Compound & Symmetry & Case & Functional & Remark & Result \\
\hline
γ-Nb$_{5}$Si$_{3}$ & - & Re$_\text{Si}$, 1 of 12 replaced & HISS & - & density of states within about 0.4 eV of the Fermi level 0.394 states/eV per atom \\
LiSbS$_{2}$ & R$\bar{3}$ & neutral Cu$_\text{i}$, pure-element reservoirs, 48-atom supercell & DFT-PBEsol & - & formation energy 0.17 eV \\
RuNiLaGe$_{2}$ & I$\bar{4}$m2 & (100)-oriented surface, film 10.2 angstroms in thickness & optB88-vdW & doubtful: it includes the strain energy of another functional's geometry & surface energy 1.54 J/m² \\
rhombohedral NbKO$_{3}$ & R3m & Ni$_\text{Nb}$, doped with 11.1% nickel & mBEEF & - & largest spin moment on one atom 0.045 μB \\
Pt$_{4}$Ti$_{3}$Si$_{4}$ & C2/m & neutral V$_\text{Si}$ (next to 2 Pt, 1 Si and 6 Ti), 33-atom host supercell & DFT-PBEsol & - & density of states within about 0.4 eV of the Fermi level 0.557 states/eV per atom \\
Y3Au4Ga2 & C2/m & (001) surface, 7.7 Å film & hybrid DFT (HSE06) & - & density of states within about 0.2 eV of the Fermi level 0.560 states/eV per atom \\
GeSb4S7 & P-3m1 & neutral Ge interstitial, 36-atom cell, from the pure elements & rev-vdW-DF2 & - & formation energy 1.63 eV \\
Ir$_{2}$EuSi$_{2}$ & I4/mmm & (100)-oriented surface, film 6.1 angstroms in thickness & DFT (r2SCAN) & doubtful: it includes the strain energy of another functional's geometry & surface energy 1.95 J/m² \\